Calculated properties

aqueous [ReO3(C6H5O2)(H2O)], distorted octahedral, singlet, ligand bound by 1 phenolic O and 1 phenolic OH, protonated at coordinated phenolic O; ligand, in any protonation state: catecholate / ωB97M-V/SMD//B3LYP-D4 with no outer waters / Wiberg bond order from Re to the ligand's phenolic O 0.58 / Wiberg bond order from Re to the ligand's phenolic OH 0.18 / lowest Wiberg bond order from Re to oxo 1.48 / highest Wiberg bond order from Re to oxo 1.57 / Wiberg bond order from Re to water 0.19